Simulation summary

compound  space group  system  theory  remark  result
Sc$_{2}$Al(10$\bar{1}$0) surface  P6$_{3}$/mmc  outermost layer ScAl, subsurface 2 Sc  DFT (r2SCAN)  -  outer atoms move out from slab middle (Sc) 0.04 Å; outer atoms move out from slab middle (Al) -0.11 Å
Cs$_{4}$Mg$_{3}$H$_{10}$  Cmce  interstitial Cu atom (Cu$_{\mathrm{i}}$)  r2SCAN with HSE06 band edges  further charges may be stable  transition level above valence band (+3/+2) 0.69 eV; transition level below conduction band (+3/+2) 3.58 eV; transition level above valence band (+2/+1) 1.15 eV; transition level below conduction band (+2/+1) 3.12 eV; transition level above valence band (+1/0) 3.14 eV; transition level below conduction band (+1/0) 1.13 eV
RhSF  P3m1  Ni-for-Rh substitution (Ni$_{\mathrm{Rh}}$)  hybrid DFT (HSE06)  -  transition level above valence band (+1/0) 0.14 eV; transition level below conduction band (+1/0) 1.90 eV; transition level above valence band (0/-1) 0.87 eV; transition level below conduction band (0/-1) 1.17 eV
monoclinic ZrO2  P21/c  Si on Zr's site next to Si on Zr's site  DFT (r2SCAN)  some electrons of Si_Zr–Si_Zr(-2) may be the host's own  binding energy (positive if they attract) (Si_Zr(-1) + Si_Zr(-1) → Si_Zr–Si_Zr(-2)) 0.67 eV